Calculated properties

Tl2SnO3 [Pnma, orthorhombic], temperature: 300 by Boltzmann equation in the hybrid HSE06 => mean width of the phonons, as a share of their frequency, at 300 K by the Boltzmann equation in HSE06 9.48 %
Sr2CuCoN2 [Pmmm, orthorhombic], temperature: 300 by Boltzmann equation in the hybrid HSE06 => mean width of the phonons, as a share of their frequency, at 300 K by the Boltzmann equation in HSE06 1.16 %
Cu2CoSiO5 [C2/c, monoclinic], temperature: 300, grain: 50 by Boltzmann equation in the hybrid HSE06 => mean width of the phonons, as a share of their frequency, at 300 K by the Boltzmann equation in HSE06 4.67 %, share of the lattice thermal conductivity that is tunnelling between modes at 300 K by the Boltzmann equation in HSE06 28.37 %
CaCrF6 [R-3] by Boltzmann equation in the hybrid HSE06 => mean width of the phonons, as a share of their frequency, at 300 K by the Boltzmann equation in HSE06 15.50 %